Computed values

At the DFT (r2SCAN) level, rhombohedral Mg3Al2O6 in R3m, No. 160 shows a hole mass (harmonic mean over directions) of 2.966 m_e.

At the OFR2 level, SrGaP2O8 in C2/m (remark: doubtful: it includes the strain energy of another functional's geometry) shows a formation energy of -2.25 eV per atom.

According to DFT (r2SCAN), trigonal TiW3CN3 in P3m1, No. 156 has a volume of 10.2 Å³ per atom.

According to DFT (r2SCAN), monoclinic Y8CoAg2 in C2/m, No. 12 (uniaxial strain ε = -0.75% along [001]) has a density of states within about 0.4 eV of the Fermi level of 0.873 states/eV per atom, an energy relative to the unstrained cell of 0.282 meV/atom and a uniaxial stress, positive in tension of -0.440 GPa.